- β-SrSi2 (I41/amd): r²SCAN least Grüneisen parameter of a zone-centre line above 50 cm⁻¹ 0.94, highest zone-centre line's Grüneisen parameter 1.62, highest zone-centre line's slope with pressure 12.56 cm⁻¹ per GPa, highest vibration at Γ, without the longitudinal shift 426 cm⁻¹, highest Raman-active line's slope with pressure 12.56 cm⁻¹ per GPa, bulk modulus under hydrostatic pressure 55 GPa
- Ag$_{2}$CuAsO$_{4}$ (P1, No. 1): HSE06 formation energy -0.70 eV/atom
- CaMgAl (Imma, No. 74): r²SCAN shear modulus 33 GPa, Young's modulus 78 GPa
- Nb$_{2}$Ni$_{3}$Se$_{8}$ (Pbam, No. 55): AMSET without the carriers' screening of phonons (r²SCAN's bands fitted to HSE06's, with spin-orbit coupling) mobility of holes at 300 K by AMSET 128 cm²/(V s), peak power factor with holes at 300 K by AMSET 30.5 μW/(cm K²), Seebeck coefficient with 10¹⁹ holes per cm³ at 300 K by AMSET 394 μV/K, peak figure of merit with holes at 300 K for an assumed lattice 0.71, mobility of holes at 300 K by AMSET along the second-best axis 112 cm²/(V s), rate at which polar phonons scatter holes in the pure crystal at 300 K 13.7 per ps
- YThAs$_{2}$(10$\bar{1}$4) (R$\bar{3}$m, No. 166): r²SCAN+rVV10 surface energy 0.99 J/m2
- CuBC$_{4}$N$_{4}$ (P$\bar{4}$3m, No. 215): r²SCAN formation energy 0.21 eV/atom
- GdCuO3 (R-3c): r²SCAN+U magnetisation 0.00 T, lead of parallel spins over the best other order -114 meV per magnetic atom
- Sr$_{9}$Sn$_{3}$N$_{2}$(10$\bar{1}$0) (P$\bar{3}$m1, No. 164): r²SCAN work function 2.98 eV